1. LaSbTe in P4/nmm, (1 0 0) face, 8.8 Å film: GGA-PBE valence band maximum below the vacuum level 4.4 eV
2. ordered YCI0.5Br0.5, sheet: GGA-PBE near-Fermi-level density of states (DOS, window half-width ≈ 0.4 eV) 0.270 states/eV per atom